Computed values

When HfPtSi in Pnma is calculated with r²SCAN, the optical reflectivity R at 450 nm is 47 %, the optical reflectivity R at 550 nm is 52 %, the optical reflectivity R at 633 nm is 53 % and the optical reflectivity R at 650 nm is 52 %. When Ca2NiSi2 in C2/m is calculated with r²SCAN, the optical reflectivity R at 450 nm is 42 %, the optical reflectivity R at 550 nm is 49 %, the optical reflectivity R at 633 nm is 44 % and the optical reflectivity R at 650 nm is 43 %. When CaPtCuAl5 in Imm2 is calculated with r²SCAN, the optical reflectivity R at 450 nm is 61 %, the optical reflectivity R at 550 nm is 60 %, the optical reflectivity R at 633 nm is 57 % and the optical reflectivity R at 650 nm is 57 %. We ran r²SCAN on Ca2ZnAl2 in Immm and found that its optical reflectivity R at 450 nm is 57 %, its optical reflectivity R at 550 nm is 63 %, its optical reflectivity R at 633 nm is 65 % and its optical reflectivity R at 650 nm is 64 %. When Ga2BiAs in I-42d is calculated with r2SCAN+rVV10, the optical reflectivity R at 450 nm is 40 %, the optical reflectivity R at 550 nm is 43 %, the optical reflectivity R at 633 nm is 46 % and the optical reflectivity R at 650 nm is 47 %. We ran r²SCAN on Y3MgRh2 in P4/mmm and found that its optical reflectivity R at 450 nm is 41 %, its optical reflectivity R at 550 nm is 41 %, its optical reflectivity R at 633 nm is 47 % and its optical reflectivity R at 650 nm is 50 %. We ran r²SCAN on ScNiSn in Pnma and found that its optical reflectivity R at 450 nm is 44 %, its optical reflectivity R at 550 nm is 46 %, its optical reflectivity R at 633 nm is 47 % and its optical reflectivity R at 650 nm is 47 %. When Ba2Bi2O5 in P4/mmm is calculated with r²SCAN, the optical reflectivity R at 450 nm is 22 %, the optical reflectivity R at 550 nm is 22 %, the optical reflectivity R at 633 nm is 24 % and the optical reflectivity R at 650 nm is 25 %. When YAcCu2Ge2 in P-3m1 is calculated with r²SCAN, the optical reflectivity R at 450 nm is 38 %, the optical reflectivity R at 550 nm is 46 %, the optical reflectivity R at 633 nm is 54 % and the optical reflectivity R at 650 nm is 54 %. We ran r²SCAN on TiMnAs2 in P-3m1 and found that its optical reflectivity R at 450 nm is 43 %, its optical reflectivity R at 550 nm is 48 %, its optical reflectivity R at 633 nm is 50 % and its optical reflectivity R at 650 nm is 50 %. When Zr2TiPt9 in P4/mmm is calculated with r²SCAN, the optical reflectivity R at 450 nm is 61 %, the optical reflectivity R at 550 nm is 60 %, the optical reflectivity R at 633 nm is 59 % and the optical reflectivity R at 650 nm is 59 %. When SrMg2Zn2 in C2/m is calculated with r²SCAN, the optical reflectivity R at 450 nm is 64 %, the optical reflectivity R at 550 nm is 59 %, the optical reflectivity R at 633 nm is 62 % and the optical reflectivity R at 650 nm is 62 %. When SrAg5Al2 in Immm is calculated with r²SCAN, the optical reflectivity R at 450 nm is 71 %, the optical reflectivity R at 550 nm is 81 %, the optical reflectivity R at 633 nm is 84 % and the optical reflectivity R at 650 nm is 83 %. We ran r²SCAN on Ni7Ge in P-6m2 and found that its optical reflectivity R at 450 nm is 59 %, its optical reflectivity R at 550 nm is 66 %, its optical reflectivity R at 633 nm is 65 % and its optical reflectivity R at 650 nm is 66 %. When Mg4RhPd3 in R-3m is calculated with r²SCAN, the optical reflectivity R at 450 nm is 57 %, the optical reflectivity R at 550 nm is 59 %, the optical reflectivity R at 633 nm is 62 % and the optical reflectivity R at 650 nm is 63 %. We ran r²SCAN on MgPt7Sn2P2 in I4/mmm and found that its optical reflectivity R at 450 nm is 59 %, its optical reflectivity R at 550 nm is 59 %, its optical reflectivity R at 633 nm is 58 % and its optical reflectivity R at 650 nm is 58 %. When La2Au3Zn4Ga in P-4m2 is calculated with r²SCAN, the optical reflectivity R at 450 nm is 48 %, the optical reflectivity R at 550 nm is 59 %, the optical reflectivity R at 633 nm is 63 % and the optical reflectivity R at 650 nm is 63 %. When Tl8HgO4 in C2/m is calculated with r2SCAN+rVV10, the optical reflectivity R at 450 nm is 32 %, the optical reflectivity R at 550 nm is 31 %, the optical reflectivity R at 633 nm is 33 % and the optical reflectivity R at 650 nm is 33 %. We ran r²SCAN on Y3Au2Si4 in C2/m and found that its optical reflectivity R at 450 nm is 44 %, its optical reflectivity R at 550 nm is 48 %, its optical reflectivity R at 633 nm is 49 % and its optical reflectivity R at 650 nm is 49 %. We ran r²SCAN on Ca3Pd2Au7 in R-3m and found that its optical reflectivity R at 450 nm is 56 %, its optical reflectivity R at 550 nm is 54 %, its optical reflectivity R at 633 nm is 58 % and its optical reflectivity R at 650 nm is 60 %. We ran r²SCAN on CaSc5Ga6 in C2/m and found that its optical reflectivity R at 450 nm is 58 %, its optical reflectivity R at 550 nm is 55 %, its optical reflectivity R at 633 nm is 54 % and its optical reflectivity R at 650 nm is 54 %. When L10 CrPt is calculated with r²SCAN, the optical reflectivity R at 450 nm is 67 %, the optical reflectivity R at 550 nm is 58 %, the optical reflectivity R at 633 nm is 48 % and the optical reflectivity R at 650 nm is 48 %. When CaIrGa4 in Cmcm is calculated with r²SCAN, the optical reflectivity R at 450 nm is 57 %, the optical reflectivity R at 550 nm is 62 %, the optical reflectivity R at 633 nm is 63 % and the optical reflectivity R at 650 nm is 63 %. When Ca6Zn5Al in Cmmm is calculated with r²SCAN, the optical reflectivity R at 450 nm is 60 %, the optical reflectivity R at 550 nm is 56 %, the optical reflectivity R at 633 nm is 45 % and the optical reflectivity R at 650 nm is 45 %. We ran r²SCAN on PtZnGe in F-43m and found that its optical reflectivity R at 450 nm is 31 %, its optical reflectivity R at 550 nm is 71 %, its optical reflectivity R at 633 nm is 82 % and its optical reflectivity R at 650 nm is 83 %. When ordered LaIn0.5Al2.5 in Amm2 is calculated with r²SCAN, the optical reflectivity R at 450 nm is 60 %, the optical reflectivity R at 550 nm is 63 %, the optical reflectivity R at 633 nm is 65 % and the optical reflectivity R at 650 nm is 64 %. We ran r²SCAN on Y3RhPt2Al2Sn in Amm2 and found that its optical reflectivity R at 450 nm is 47 %, its optical reflectivity R at 550 nm is 47 %, its optical reflectivity R at 633 nm is 48 % and its optical reflectivity R at 650 nm is 48 %. We ran r²SCAN on ThRh2B2C in I4/mmm and found that its optical reflectivity R at 450 nm is 52 %, its optical reflectivity R at 550 nm is 50 %, its optical reflectivity R at 633 nm is 51 % and its optical reflectivity R at 650 nm is 52 %. When Zr4Ru7Ge6 in Im-3m is calculated with r²SCAN, the optical reflectivity R at 450 nm is 51 %, the optical reflectivity R at 550 nm is 61 %, the optical reflectivity R at 633 nm is 59 % and the optical reflectivity R at 650 nm is 58 %. We ran r²SCAN on Mo2CuGa5 in P-4m2 and found that its optical reflectivity R at 450 nm is 49 %, its optical reflectivity R at 550 nm is 50 %, its optical reflectivity R at 633 nm is 49 % and its optical reflectivity R at 650 nm is 49 %. When Y5Pt2Ge5 in C2/m is calculated with r²SCAN, the optical reflectivity R at 450 nm is 45 %, the optical reflectivity R at 550 nm is 45 %, the optical reflectivity R at 633 nm is 50 % and the optical reflectivity R at 650 nm is 51 %. When BaSrMgGa in F-43m is calculated with r²SCAN, the optical reflectivity R at 450 nm is 62 %, the optical reflectivity R at 550 nm is 67 %, the optical reflectivity R at 633 nm is 60 % and the optical reflectivity R at 650 nm is 59 %.